First-principles data

Crystal, Space group, Case, Theory, Remark, Result
Ta₁₁Nb, C2/m, "neutral tantalum monovacancy (VTa) (site 2 of 5), simulation box of 36 atoms", DFT (r2SCAN), -, average DOS within approximately ±0.4 eV of the Fermi level 1.228 states/eV per atom
MnFe₂Ni, P4mm, -, hybrid DFT (HSE06), doubtful: it includes the strain energy of another functional's geometry, formation energy from the elements 0.3 eV atom⁻¹
MgHfPt2Bi2, I-42d, -, DFT (PBEsol), -, atomic volume 22 Å³ per atom
Ca2MgO3, Immm, "(001) surface, 14.6 Å film", r2SCAN+D4, -, E_vac − E_VBM 3.4 eV
D022 tantalum trialuminide, -, "silver substitutional on tantalum (AgTa), on 1 of 9 sublattice sites", DFT (r2SCAN), -, unit cell dimension a 3.861 angstrom; unit-cell parameter c 8.454 angstrom; mean dopant–neighbour distance over the 12 closest atoms 2.841 angstrom; volume change per atom 0.732 %
Sc₂CoAl₈, P4/mmm, -, hybrid DFT (HSE06), -, average DOS within approximately ±0.4 eV of the Fermi level 0.257 states/eV per atom
Ru₄Al₃B₂, P4/mmm, "neutral aluminum monovacancy (VAl) (next to 2 Al, 4 B and 8 Ru), simulation box of 36 atoms", DFT (r2SCAN), -, average DOS within approximately ±0.4 eV of the Fermi level 0.397 states/eV per atom
Cs2Li3Br5, C2/m, "(010) surface, 6.5 Å film", hybrid DFT (HSE06), -, E_surf 0.1 J/m^2
Sn₄Cd₂Te₅S, Cmmm, -, optB86b-vdW, -, computed energy band gap 0.0 eV
BaSr₂In₃, -, "(101) thin film, ~8 Å slab cut parallel to {310} of the cubic parent structure, with Al occupying the outermost In sites", DFT (PBEsol), -, E_vac − E_F 3.0 eV
Pd₂Si (palladium silicide), P4/nmm, "(100) surface plane, film thickness 5.6 Å", DFT (PBEsol), -, average DOS within approximately ±0.2 eV of the Fermi level 0.442 states/eV per atom
Sr₂Pd₂Bi₃, -, "(100) thin film, slab thickness of about 11 Å, indexed in the ordered cell, Bi atoms nearest the surface replaced with P", DFT (PBEsol), doubtful, average DOS within approximately ±0.2 eV of the Fermi level 0.329 states/eV per atom